DFT results

Formula & Space group & System & Method & Remark & Result \\
\hline
Rh$_3$Sn(111) & Pm$\bar{3}$m & film thickness 11.3 Å & r²SCAN & - & surface energy γ 1.42 J m⁻² \\
La2AgAu3Sn4 & P-4m2 & - & N12 & - & density of states within about 0.4 eV of the Fermi energy 0.486 states/eV per atom \\
c-BN & - & Cd$_{\mathrm{B}}$ defect, 1 of 27 replaced & GGA-PBEsol & doubtful: the moment doesn't fit the electron count, so bands are partly filled on this k-mesh & M$_{tot}$ per cell 0.896 μ_B; max. atomic spin moment m$_s$ 0.109 μ_B \\
PdV$_2$Te$_6$ & - & W$_{\mathrm{V}}$ defect in a sheet, 1 of 6 replaced & GGA-PBEsol & - & density of states within about 0.4 eV of the Fermi energy 0.444 states/eV per atom; M$_{tot}$ per cell 0.000 μ_B; max. atomic spin moment m$_s$ 0.000 μ_B \\
InGaP$_2$(010) & Cm & film thickness 10.0 Å & PBEsol+D3(BJ) & doubtful: it includes the strain energy of another functional's geometry & surface energy γ 1.02 J m⁻² \\
YNbSi(100) & I4/mmm & film thickness 7.9 Å & LDA & doubtful: it includes the strain energy of another functional's geometry & surface energy γ 2.02 J m⁻² \\
Mg$_2$SeI$_2$ & - & Cl$_{\mathrm{Se}}$ defect in a sheet, 1 of 9 replaced & HSE & - & E$_{vac}$ − E$_{VBM}$ 3.18 eV \\
Ca3Ag2 & P4/mbm & (100) surface, 8.0 Å film & r²SCAN & - & mean NN distance 2.938 Å; extent of the slab's atomic coordinates along the surface normal 6.521 Å; shortest interatomic distance 2.755 Å \\
TiPd$_8$ & I4/mmm & - & r²SCAN & - & density of states within about 0.2 eV of the Fermi energy 0.929 states/eV per atom \\
Na$_2$CdSiSe$_4$ & I$\bar{4}$ & - & PET-MAD-S 1.6 (machine-learned potential) & - & ΔE$_f$ -0.93 eV per atom \\
MgRh$_4$Zn$_2$Ge & P4/mmm & neutral Zn$_{\mathrm{Rh}}$ defect, vs. pure elements, 32 atoms/cell & HSE & doubtful: it includes the strain energy of another functional's geometry & E$_{form}$ 0.99 eV \\
Nb$_2$GaN & P6$_3$/mmc & Zn$_{\mathrm{Ga}}$ defect, Zn doping level: 25% & optB86b-vdW & - & density of states within about 0.4 eV of the Fermi energy 0.503 states/eV per atom \\
BaSrCuGe & R3m & - & PET-OMAD-S (machine-learned potential) & - & average volume per atom 34.4 Å³/atom \\
Ti2RuFe2IrZnGa & I212121 & - & GGA-PBEsol & - & density of states within about 0.4 eV of the Fermi energy 0.863 states/eV per atom; spin polarization near the Fermi level -52.67 %; max. atomic spin moment m$_s$ 1.149 μ_B; alloy formation enthalpy from the P$\bar{4}$m2 parent compounds Ti$_2$RuFe$_2$IrGa$_2$ and Ti$_2$RuFe$_2$IrZn$_2$ 5.989 meV per atom \\
NiAl$_5$(110) & P4/mmm & film thickness 7.9 Å & GGA-PBEsol & - & calculated band gap 0.00 eV \\
InAuAs$_2$(010) & C2/m & film thickness 3.7 Å & HISS & - & E$_{vac}$ − E$_{VBM}$ 4.91 eV \\
Li$_2$S(11$\bar{2}$0) & P6$_3$/mmc & film thickness 5.8 Å & HSE06@PBE & - & conduction band minimum below the vacuum level 1.79 eV \\
MgHf$_4$Zr$_5$(101) & P4/mmm & film thickness 9.3 Å & HSE & doubtful: it includes the strain energy of another functional's geometry & surface energy γ 1.76 J m⁻² \\
Sc$_2$GeTe & R$\bar{3}$m & - & r2SCAN+rVV10 & - & density of states within about 0.4 eV of the Fermi energy 0.171 states/eV per atom \\
LaZnNiGe$_2$ & I$\bar{4}$m2 & Au$_{\mathrm{Zn}}$ defect, 1 of 5 replaced & SevenNet-0 (machine-learned potential) & - & energy of substitution -0.16 eV \\
SnPt$_3$Se$_8$ & P$\bar{3}$m1 & In$_{\mathrm{Pt}}$ defect (site 1 of 2), 1 of 9 replaced & r2SCAN+D3(BJ) & - & a-axis length 3.768 Å; c 21.97 Å; ⟨d⟩ from the doped site to its 6 NNs 2.717 Å; ΔV/V (per-atom volumes) 0.880 % \\
BaMg$_2$AuSi & Fmm2 & - & HSE & - & calculated band gap 0.00 eV \\
Sr2ZnGa2 & C2/m & neutral Ga vacancy (9-fold site), 30-atom cell, from the pure elements & GGA-PBEsol & - & E$_{form}$ 1.15 eV \\
Ag$_9$Cu(101) & P4/mmm & film thickness 11.3 Å & HSE & - & calculated band gap 0.00 eV \\
SnGe$_2$SiO$_8$ & P2/m & - & r²SCAN & - & static relative permittivity 12.4 \\
In$_3$Al$_3$NP$_5$ & P3m1 & Fe$_{\mathrm{Al}}$ defect (site 1 of 3), 1 of 9 replaced & optB88-vdW & doubtful: it includes the strain energy of another functional's geometry & energy of substitution 2.53 eV \\
Ti5TaCo4 & P4/mmm & (110) surface, 8.3 Å film & r2SCAN+rVV10 & doubtful: it includes the strain energy of another functional's geometry & surface energy γ 2.53 J m⁻² \\
MnNi3Ga2 & P-3m1 & - & PET-OMat-S (machine-learned potential) & - & c$_{44}$ 36.45 GPa; Poisson's ratio (Hill) 0.387; longitudinal sound velocity v$_l$ (polycrystalline) 4.868 km s⁻¹; S-wave velocity of the polycrystalline material 2.091 km s⁻¹; Debye temperature derived from elastic moduli 305.1 K \\
Hf$_6$CoIn$_2$ & P$\bar{6}$2m & - & r²SCAN & - & ΔE$_f$ -0.25 eV per atom \\
BaSr$_2$AlO & Pmmm & - & HSE & - & density of states within about 0.4 eV of the Fermi energy 0.596 states/eV per atom \\
MgZrRhAl & F$\bar{4}$3m & Hg$_{\mathrm{Al}}$ defect, 1 of 8 replaced & GGA-PBEsol & - & calculated largest energy gap near the Fermi level 0.514 eV; calculated electronic gap between occupied and empty levels 0.000 eV \\
FeSi-type RuSi & P2$_1$3 & Se$_{\mathrm{Ru}}$ defect, 1 of 16 replaced & r²SCAN & - & energy of substitution 4.36 eV \\